Computed values

| Crystal | Space group | Case | Functional | Surface energy [J/m2] | experiment |
|---|---|---|---|---|---|
| hexagonal ZnTe (10-10) | P6_3mc, No. 186 | - | r2SCAN+rVV10 | 0.40 | ZnTe (F-43m): surface energy = 0.56 J/m² ((110) face, fracture energy, fracture experiments) |
| Sr4N2Cl5 | Immm | (010) surface | r2SCAN+rVV10 | 0.45 | - |
| AlOF (100) | Pnma, No. 62 | - | r2SCAN+rVV10 | 0.64 | - |
| pyrochlore Bi2Ru2O7 (111) | - | - | DFT-PBEsol | 1.01 | - |
| Zr8C2N3 | C2/m | (001) surface | DFT-r2SCAN | 2.21 | - |
| Ba2Zn3F10 (20-1) | C2/m, No. 12 | - | r2SCAN+rVV10 | 0.77 | - |
| Th4B2C5 (100) | C2/m, No. 12 | - | DFT-r2SCAN | 1.65 | - |
| Tb4N3 (001) | I4/mmm, No. 139 | - | DFT-r2SCAN | 1.10 | - |
| YSbTe (102) | Pnma, No. 62 | - | r2SCAN+rVV10 | 0.76 | - |
| LiMgAlMo3O12 (001) | P-1, No. 2 | - | DFT-r2SCAN | 0.35 | - |
| Ta8Ru (10-11) | R-3, No. 148 | - | r2SCAN+rVV10 | 3.22 | - |
| Rh2TeO6 | P42/mnm | (211) surface | r2SCAN+U | 1.35 | - |
| YPdZn | P-62m | (11-20) surface | DFT-r2SCAN | 1.26 | - |
| Mn3TeO6 (01-12) | R-3, No. 148 | - | r2SCAN+U | 1.00 | - |
| YCo5 | P6/mmm | (21-31) surface | DFT-r2SCAN | 2.05 | - |
| Re3Ni4 (103) | I4/mmm, No. 139 | spin polarization neglected | DFT-r2SCAN | 2.90 | - |